Calculated properties

At the DFT (LDA) level, LaLuO3 (space group P3m1) shows a density of 8.758 g/cm³, a mean distance to the nearest neighbour of 2.238 Å, a lattice constant a of 3.705 Å, a lattice constant c of 5.771 Å and a mean distance from the Lu site to its 4 nearest neighbours of 2.152 Å.
At the PET-OMat-S (machine-learned potential) level, monoclinic Mn$_2$SrO$_4$ (space group C2/c) (uniaxial [100] strain of +1%) shows a volume of 13.3 Å³ per atom.
At the PBEsol+U level, Ruddlesden–Popper NiK$_2$F$_4$ (ε$_{biax}$ = +2.4% in the (001) plane) shows a net moment of 0.29 μB per atom.
At the PET-OMat-S (machine-learned potential) level, monoclinic BiSn$_2$Ni$_3$Cu (space group Cm) (uniaxial [001] strain of -2%) shows a volume of 17.5 Å³ per atom.
At the DFT-PBE level, monoclinic Ni$_4$Co$_2$FeMn (space group C2/m) (uniaxial [001] strain of -1.2%) shows a net moment of 1.31 μB per atom.
At the GFN1-xTB (tight binding) level, trigonal ordered Ge$_{0.875}$Sn$_{0.125}$ (space group P3m1) shows a volume of 25.2 Å³ per atom.
At the Stillinger-Weber (force field) level, rhombohedral HgZnSSe (space group R3m) (uniaxial [11-20] strain of -1%) shows a volume of 23.9 Å³ per atom.
According to PET-OMAD-S (machine-learned potential), SnSi4Ge5 (space group Imm2) (-1% biaxial strain in the (001) plane) has a volume of 22.2 Å³ per atom.
According to DFT-PBE, orthorhombic ordered Hf$_{0.25}$Zr$_{0.75}$Se$_2$ (space group Amm2) has a hole mass (harmonic mean over directions) of 0.272 m_e.
According to GW (G0W0@PBEsol), orthorhombic TiSiO$_4$ (space group Cmmm) has a theoretical smallest direct gap of 2.851 eV.
According to LAK, orthorhombic Ir$_2$Mn$_5$Zn (space group Amm2) (same cell size and shape as MgMn$_5$Ir$_2$) has a net moment of 2.49 μB per atom.
According to DFT-PBE, orthorhombic Hf$_2$SrPbO$_6$ (space group Amm2) (remark: without LO-TO splitting) has a top optical phonon of 738 cm⁻¹.